First-principles data

Q: What does CCSD(T)//ωB97X-D3(BJ) give for gas-phase NH$_{2}$⁺ formation via e⁻ + GeH(NH$_{2}$)$_{3}$ → GeH(NH$_{2}$)$_{2}$ + NH$_{2}$⁺ + 2e⁻ (remark: not checked against measurements)?
A: The thermochemical threshold energy at 0 K is 14.92 eV.

Q: What does r2SCAN-D4//ωB97X-D3(BJ) give for gaseous Hf(NH2)2 (name: diamidohafnium) (remark: not checked against measurements; the spin-orbit correction may lower a closed shell slightly too much)?
A: The vertical ionization energy is 6.26 eV and the adiabatic ionization energy is 5.88 eV.

Q: What does PBE0-D3(BJ) on r2SCAN+rVV10 geometries give for one CO molecule in amorphous Si$_{40}$C$_{44}$H$_{60}$ (SiC:H, [H] = 42 at.%) (most favorable site in one cell, center to nearest glass atom 2.43 Å before insertion, shortest contact after insertion 2.40 Å for C–H) (remark: not checked against measurements; the glass is a bond-switching model; for the intact gas, which may also react with the glass)?
A: The solution energy (from the free gas, negative if bound) is -0.24 eV.

Task: estimate the HSE result for an O vacancy with added F near the interface of amorphous SiO2 on amorphous InGaZnO4 (2.2 Å into the amorphous InGaZnO4 from interface 1) (remark: one site in one model; not checked against measurements).
Answer: binding energy (positive if bound) relative to interstitial F 5.1 Å into the amorphous InGaZnO4 (Fermi level at the CBM of amorphous InGaZnO4) 2.04 eV

Q: What does transition-state theory on r2SCAN+rVV10 give for bis(ethylcyclopentadienyl)ruthenium adsorbed on a full inhibitor layer of butylphosphonic acid (bound by BuPO3H2 → PC4H10O3* + ½ H2; 5.6 per nm²), less one molecule per cell, on clean TiN (100) facet (in-plane cell area 1.78 nm², pressure of the gas 10 Pa) (remark: not checked against measurements; with estimated vibrations)?
A: The log10 of the equilibrium fractional coverage by the intact molecule, ignoring reactions (250 °C) is -9.1.

Task: estimate the r²SCAN result for a Ga vacancy with added 3 H near the interface of amorphous Al2O3 on amorphous InGaZnO4 (0.4 Å into the amorphous InGaZnO4 from interface 1) (remark: one site in one model; a metastable level in HSE06; includes a wider rearrangement of the stack; the same calculation in HSE06 missed its lab check).
Answer: transition level above valence band of amorphous InGaZnO4 (+4/+3) 1.25 eV and transition level above valence band of amorphous InGaZnO4 (+3/+2) 0.19 eV

Task: estimate the transition-state theory on ωB97M(2)//PBE0-D3(BJ) result for the gas-phase reaction TiCl3(OMe) → TiHCl3 + HCHO (remark: not checked against measurements; the saddle lies below the separated products).
Answer: log10 of the high-pressure rate constant in s⁻¹ (200 °C) -16.3, log10 of the high-pressure rate constant in s⁻¹ (300 °C) -11.0 and log10 of the high-pressure rate constant in s⁻¹ (400 °C) -7.2

Task: estimate the r²SCAN result for w-AlN:Sc with Sc at 25% of cation sites, filling adjacent (0001) cation layers successively (no external stress, supercell composition Al$_{36}$Sc$_{12}$N$_{48}$).
Answer: longitudinal sound speed along c at open circuit 9.98 km/s

Q: What does r2SCAN+rVV10 give for a C atom (bonded to O and 2 C, and to Co of the surface) of intact adsorbed acetylacetone (enol) on pristine CoSi$_{2}$(111) terminated by a complete Si–Co–Si triple layer (θ = 0.91 nm⁻²)?
A: The bond length C-O is 1.48 Å, the shortest bond length C-C is 1.51 Å, the longest bond length C-C is 1.52 Å, the bond length C-Co (to the surface) is 2.08 Å and the height above the adsorbate-free surface's top heavy atom is 1.5 Å.

Task: estimate the GGA-PBEsol result for diffusion of the Cu self-interstitial along the coincidence interface of Al-terminated θ-CuAl2(001) with TiN(001) (periodic interface cell with 1:4 surface cells, 0° between the lattices, TiN strain 0.3% × 0.3%) (remark: the same calculation in r2SCAN missed its lab check; an idealized interface).
Answer: migration barrier (along [010]) 1.70 eV, migration barrier (along [-100]) 1.70 eV, migration barrier in the easiest direction minus the bulk's 1.03 eV and migration barrier in the easiest direction minus the bulk's, plus the segregation energy -0.44 eV

Task: estimate the PBE0-D3(BJ) result for the gas-phase reaction ZnMe(hmds) → ZnMe + hmds (hmds: bis(trimethylsilyl)amido) (remark: not checked against measurements).
Answer: bond dissociation enthalpy at 298 K 378.9 kJ/mol and reaction entropy at 298 K and 1 bar 179 J/(mol K)

Task: estimate the ωB97X-D3(BJ) result for the reactant complex of the gas-phase abstraction WH2Cp2 + Cl → WHCp2 + HCl (total electron spin 1/2).
Answer: W-H distance (bond that the reaction breaks) 1.69 Å, W-H Mayer bond order (bond that the reaction breaks) 0.88, Cl-H distance (bond that the reaction forms) 2.66 Å and Cl-H Mayer bond order (bond that the reaction forms) 0.00

Q: What does B2GP-PLYP-D3(BJ)//ωB97X-D3(BJ) give for gaseous Zn(dmae)2 (name: bis(2-dimethylaminoethoxo)zinc) (remark: not checked against measurements)?
A: The vertical ionization energy is 8.28 eV and the adiabatic ionization energy (the cation is rearranged) is 7.38 eV.

Task: estimate the r2SCAN+rVV10 result for the reaction Si-O + CH3OH → Si-OCH3 + H-O of one molecule with one Si-O bond in amorphous SiO2 (at one 1.61 Å bond picked as typical, with the attacked Si bonded to 4 O, and the leaving O to 2 Si at an angle of 158° to the bond, before the molecule comes) (remark: a learned potential made the glass).
Answer: Bader charge of the attacked Si 3.27 e and Bader charge of the leaving O -1.64 e

Q: What does r²SCAN give for ferroelectric Pca21-phase HfO$_{2}$ with uncompensated V_O (3.12% of O sites) ((001) thin film biaxially strained by 0%, Hf$_{32}$O$_{62}$ simulation cell, single-domain state, x_1 along the long axis, x_3 along P measured from fluorite) (remark: not checked against measurements)?
A: The piezoelectric constant e33 is -1.49 C/m², the piezoelectric constant e31 is -1.62 C/m², the piezoelectric constant e32 is -1.41 C/m², the piezoelectric constant e15 is -0.24 C/m² and the piezoelectric constant e24 is 0.64 C/m².

Q: What does ωB97M-V//ωB97X-D3(BJ) give for the gas-phase dissociation Mg(NEtMe)(OH)⁺ → Mg(OH)⁺ + NEtMe (remark: not checked against measurements)?
A: The dissociation energy at 0 K is 3.06 eV.

Q: What does harmonic transition-state theory on RPBE//rev-vdW-DF2 give for the reaction CH2OH* → CHOH* + H* on Al-terminated Al3Ti(110)?
A: The log10 of the forward rate constant in s⁻¹ (200 °C) is 0.7, the log10 of the forward rate constant in s⁻¹ (300 °C) is 2.8, the log10 of the forward rate constant in s⁻¹ (400 °C) is 4.3 and the log10 of the backward rate constant in s⁻¹ (300 °C, per site at unit coverages) is 10.5.

Q: What does scalar-relativistic PBE0 give for an isolated system of one neutral calcium atom and one neutral vanadium atom (lowest-energy state found, zero impact parameter, as a function of c.m. collision energy) (remark: not checked against measurements)?
A: The distance of closest approach (at 1000 eV) is 0.4851 Å and the distance of closest approach (at 3000 eV) is 0.3241 Å.

Task: estimate the RPBE//rev-vdW-DF2 result for an adlayer of EtCp on Ni/Si-terminated NiSi(010) (axes b < a < c) (A = 1.73 nm²) (remark: not checked against measurements).
Answer: mean formation energy per adsorbate (0.6 per nm², against CH4(g) and H2(g)) 7.22 eV, mean formation energy per adsorbate (1.2 per nm², against CH4(g) and H2(g)) 7.58 eV, mean formation energy per adsorbate (1.7 per nm², against CH4(g) and H2(g)) 7.77 eV, mean formation energy per adsorbate (2.3 per nm², against CH4(g) and H2(g)) 8.01 eV, mean formation energy per adsorbate (2.9 per nm², against CH4(g) and H2(g)) 8.28 eV and mean formation energy per adsorbate (3.5 per nm², against CH4(g) and H2(g)) 8.50 eV

Q: What does r2SCAN+rVV10 give for Ca-doped polar orthorhombic ZrO$_{2}$ (Pca2₁) with Ca on 3.12% of cation sites and charge-compensating vacancies on 1.56% of O sites (epitaxially strained to the (111) plane of the polar phase at +1% biaxial strain, in its own lowest-energy orientation, single Zr$_{31}$CaO$_{63}$ SQS) (remark: not checked against measurements)?
A: The shortest edge of the pseudocubic cell is 5.087 Å, the middle edge of the pseudocubic cell is 5.117 Å and the longest edge of the pseudocubic cell is 5.295 Å.

Task: estimate the GGA-PBEsol result for Sc-substituted rutile TiO$_{2}$ with interstitial lithium (8-f.u. supercell, 1 Sc_Ti, 1 Li_i) (lowest-energy configuration found, relaxed to zero stress, space group P1, parent rutile axes with a ≤ b) (remark: the same calculation in r2SCAN+rVV10 missed its lab check; functionals disagree on whether it's polar; the cell is polar, so this may be a frozen ferroelectric's response; undoped rutile TiO2 comes out much too soft).
Answer: soft-mode frequency along a 50 cm-1, soft-mode frequency along b 50 cm-1, soft-mode frequency along c 111 cm-1, soft-mode share of the ionic permittivity along a 0.36, soft-mode share of the ionic permittivity along b 0.19 and soft-mode share of the ionic permittivity along c 0.36

Task: estimate the transition-state theory on ωB97M-V//PBE0-D3(BJ) result for the gas-phase reaction HfCp(NMe2)3 + NH3 → Hf(NH2)(NMe2)3 + CpH (remark: not checked against measurements; the barrier from the reactants' complex may be much higher).
Answer: log10 of the rate per molecule in s⁻¹ under 100 Pa of the co-reactant (200 °C) -12.1, log10 of the rate per molecule in s⁻¹ under 100 Pa of the co-reactant (300 °C) -9.6 and log10 of the rate per molecule in s⁻¹ under 100 Pa of the co-reactant (400 °C) -7.8

Task: estimate the r²SCAN result for a suspended (110)-oriented film, 2.32 nm in thickness, of Ir (No. 225) (thickness 17 ML, temperature 300 K, current direction [1-10], resolved by atomic-sphere weights).
Answer: share of the ballistic conductance (layer 1 from the top) 8.4 %, share of the ballistic conductance (layer 2 from the top) 6.7 %, share of the ballistic conductance (layer 3 from the top) 5.1 %, share of the ballistic conductance (layer 4 from the top) 5.3 %, share of the ballistic conductance (layer 5 from the top) 5.2 % and share of the ballistic conductance (layer 6 from the top) 5.2 %

Q: What does LAK on r2SCAN geometries give for an O atom (bonded to 4 In; 3.84 Å from the defect) at interstitial H (charge +1; as a hydroxyl; nearest metals In at 2.5 Å, In at 2.7 Å, Zn at 2.8 Å, In at 2.9 Å and In at 3.0 Å) in amorphous In-Ga-Zn-O (In:Ga:Zn = 5:1:3) (remark: such values missed their lab check; a learned potential made the glass)?
A: The quadrupole coupling C_Q of ¹⁷O is 0.80 MHz.